We ran r2SCAN on the (2-1-13) surface of SrLa6ThZr6N14 [R-3] and found that its surface energy is 1.11 J/m².
When IrBa2LiO6 [Fm-3m] is calculated with r2SCAN, the largest atomic moment is 0.69 μB, the magnetisation is 0.00 T and the lead of parallel spins over the best other order is -22 meV per magnetic atom.
When Zn2AgLi3Ge2O8 [P222] is calculated with r2SCAN, the energy of formation is -1.78 eV per atom.
When AlCdNaS3 [Cc] is calculated with HSE06, the calculated least direct gap is 3.82 eV.
When ReZnSiO2N2 [P-4m2] is calculated with r2SCAN, the energy of formation is -1.20 eV per atom.
We ran r²SCAN+rVV10 on Bi7Mg8 [P-3m1] and found that its volume is 28.9 Å³ per atom.
We ran r2SCAN on In31Bi29O [Cm] and found that its energy of formation is -0.06 eV per atom.
We ran r2SCAN on Sn6NiDy2 [Cmmm] (remark: 4f levels left out) and found that its calculated band gap is 0.00 eV.